Calculated properties

- barium strontium tungsten oxide (Ba₂SrWO₆) in #12: HSE06 hybrid DFT calculated band gap Eg 4.31 eV
- MnFePd₃Ni₃ intermetallic in #12: SevenNet-0 (machine-learned potential) Hill-averaged shear modulus GH 49.33 GPa, modulus of elasticity (Hill average) 130.4 GPa, Poisson's ratio νH in the Hill approximation 0.322, longitudinal sound velocity vl (polycrystalline) 4.410 km s⁻¹, polycrystalline shear wave velocity 2.259 km s⁻¹, Debye temperature derived from elastic moduli 320.3 K
- KAlSTe in #24: vdW-DF3-opt2 calculated minimum direct energy gap 2.824 eV
- CuZn2GaTe4 in I-42m: DFT-LDA calculated band gap Eg 0.54 eV
- gold silver chloride (AuAgCl₆) in #149, at 1.5 GPa: DFT-LDA calculated band gap Eg 0.24 eV
- barium zirconium titanium oxide (Ba₃ZrTi₂O₉) in #38, at 3 GPa: r2SCAN+rVV10 (remark: doubtful) harmonic mean of the directional hole effective masses 1.393 m0
- hafnium cobalt silicide (HfCoSi) in #166: HSE06 hybrid DFT V/N 16.0 Å^3/atom
- lead mercury zinc sulfide (Pb₂Hg₃ZnS₆) in #156: PET-OMat-S (machine-learned potential) V/N 28.6 Å^3/atom
- ZrNbMn₂ intermetallic in #141, spins alternating (110) planes: DFT (PBEsol) magnetic moment 0.00 μ_B/atom
- cadmium mercury telluride (Cd₅Hg₂Te₇) in #160: r2SCAN meta-GGA electron effective mass 0.04 m0
- Ag₆ZnGa intermetallic in #187: BLYP calculated band gap Eg 0.00 eV
- magnesium zinc tin antimonide (MgZnSn₂Sb₄) in #82: r2SCAN meta-GGA V/N 33.1 Å^3/atom